Simulation summary

With HSE06, we obtain for an ultrathin sheet of Mn$_{2}$SnS$_{6}$ (space group C2/m) (number of layers: 2) an EA of 5.5 eV.
Calculations on the tetragonal RbK2NbO4(100) surface (space group I-42m, no. 121) (14.8 Å slab) with HISS yield an EA of 1.7 eV.
Calculations on the (110) surface plane of half-Heusler ZrIrAs (space group F$\bar{4}$3m) (thickness t = 4.3 Å) with HSE06 yield an EA of 3.4 eV.
Calculations on the (100) surface plane of CsGaSe$_{2}$ (space group C2/c) (thickness t = 10.5 Å) with vdW-DF3-opt2 yield an EA of 3.1 eV.
Calculations on a sheet of Sn5S6Se4 (space group C2/m) (2 layers) with HISS yield an EA of 5.0 eV.
Calculations on the (100) surface of K2NiCl4 (space group I4/mmm) (11.8 Å film) with r2SCAN yield an EA of 4.9 eV.
Calculations on the (010) surface of MgCd2SSe2 (space group Immm) (11.0 Å film) with HSEsol yield an EA of 4.4 eV.
With HISS, we obtain for a slab model of the (100) surface of Ba$_{2}$Cu$_{2}$O$_{3}$ (ca. 13 Å thick, in the ordered crystal's own setting, outermost Ba sites occupied by Pb) an EA of 3.2 eV.
With rev-vdW-DF2, we obtain for the (100) surface of CaAg2SiSe4 (space group I222) (10.6 Å film) an EA of 4.8 eV.
With LDA, we obtain for a bromine substitutional on selenium (BrSe) (next to 1 Mo and 2 Re) in a sheet of TaMoReSe$_{6}$ (on 1 of 18 sublattice sites) (remark: doubtful) an EA of 4.3 eV.
With LDA, we obtain for an ultrathin sheet of Sn$_{2}$PtS$_{6}$ (space group R$\bar{3}$) (number of layers: 2) an EA of 4.9 eV.
With HSE12s, we obtain for the (10$\bar{1}$0) surface plane of BaMnP$_{2}$Se$_{8}$ (space group P$\bar{3}$) (thickness t = 10.5 Å) an EA of 5.8 eV.
Calculations on the (001) surface plane of LaCrS$_{3}$ (space group Pnma) (thickness t = 19.4 Å) with HSE06 yield an EA of 4.1 eV.
With LAK, we obtain for the (311) surface plane of Si (9.8 Å thick hydrogen-passivated film) an EA of 3.4 eV.
With LDA, we obtain for an ultrathin sheet of SnPtO$_{4}$ (space group C2/m) (number of layers: 2) an EA of 5.7 eV.
With r2SCAN+rVV10, we obtain for the (100) surface plane of GaI$_{2}$ (space group C2) (thickness t = 12.4 Å) an EA of 3.8 eV.
With r2SCAN, we obtain for the (100) surface plane of GaMoO$_{4}$F (space group P4/nmm) (thickness t = 13.6 Å) an EA of 4.9 eV.
Calculations on the (010) surface of InAl4PAs4 (space group Cm) (4.0 Å film) with PBEsol yield an EA of 3.8 eV.
With rVV10, we obtain for an ultrathin sheet of CdI$_{2}$ (space group R$\bar{3}$m) (number of layers: 4) an EA of 4.3 eV.
Calculations on a sheet of Mg2MnI6 (space group P-31m) (1 layer) with LDA yield an EA of 4.3 eV.
Calculations on the (110) surface plane of Rb$_{2}$NaCrF$_{6}$ (space group Fm$\bar{3}$m) (thickness t = 5.9 Å) with PBEsol yield an EA of 2.2 eV.
Calculations on the (010) surface plane of PbTiO$_{3}$ (space group C2/m) (thickness t = 5.7 Å) with r2SCAN yield an EA of 2.7 eV.
With HSE06, we obtain for the (11$\bar{2}$0) surface plane of RaO (space group P6$_{3}$/mmc) (thickness t = 15.5 Å) an EA of 0.8 eV.
With PBEsol, we obtain for the (100) surface plane of K$_{5}$AuI$_{4}$ (space group I4/mmm) (thickness t = 9.8 Å) an EA of 2.2 eV.
Calculations on the (11$\bar{2}$0) surface plane of NaAg$_{2}$TlSe$_{2}$ (space group P$\bar{3}$m1) (thickness t = 11.1 Å) with WC yield an EA of 4.1 eV.
With r2SCAN, we obtain for an ultrathin sheet of CoFCl (space group P2$_{1}$/m) (layer count 1) an EA of 5.0 eV.
Calculations on the (010) surface of Pb2CdSe2Te (space group Immm) (12.1 Å film) with PBEsol yield an EA of 4.2 eV.
Calculations on the (010) surface plane of ScAlO$_{3}$ (space group P2$_{1}$/m) (thickness t = 6.5 Å) with r2SCAN+rVV10 yield an EA of 1.6 eV.
With optB88-vdW, we obtain for the (11-20) surface of InGa2N2As (space group P3m1) (5.3 Å film) an EA of 4.6 eV.
With PBEsol, we obtain for the (100) surface plane of PbO$_{2}$ (space group Pnma) (thickness t = 8.1 Å) an EA of 7.0 eV.
Calculations on the (11$\bar{2}$0) surface plane of MgPb$_{2}$S$_{2}$Se (space group P3m1) (thickness t = 10.1 Å) with r2SCAN+rVV10 yield an EA of 3.6 eV.
Calculations on the (001) surface plane of IrAsTe (space group P2$_{1}$/c) (thickness t = 9.3 Å) with LDA yield an EA of 4.9 eV.